{"compound": "GaVO4(1 1 2) surface", "space_group": "#82", "method": "r2SCAN meta-GGA", "γ_surf [J m⁻²]": 0.7}
{"compound": "Zr2Se", "space_group": "Pnma", "system": "(201) surface", "method": "r2SCAN meta-GGA", "γ_surf [J m⁻²]": 1.4}
{"compound": "NiGeTeO6(1 1 0) surface", "space_group": "#102", "method": "r2SCAN+U", "γ_surf [J m⁻²]": 1.3}
{"compound": "BeIn2SiN4(1 0 3) surface", "space_group": "#82", "method": "r2SCAN meta-GGA", "remark": "may be polar", "γ_surf [J m⁻²]": 2.2}
{"compound": "PrGd7Ga8O24", "space_group": "Cm", "system": "(001) surface", "method": "r2SCAN meta-GGA", "γ_surf [J m⁻²]": 1.4}
{"compound": "FeSi2(1 1 0) surface", "space_group": "#64", "system": "nonmagnetic calculation", "method": "r2SCAN meta-GGA", "γ_surf [J m⁻²]": 1.9}
{"compound": "Zr2ZnAl3(10-11) surface", "space_group": "#166", "method": "r2SCAN meta-GGA", "γ_surf [J m⁻²]": 1.8}
{"compound": "Hf5O2(0 0 1) surface", "space_group": "#15", "method": "r2SCAN+rVV10", "γ_surf [J m⁻²]": 2.5}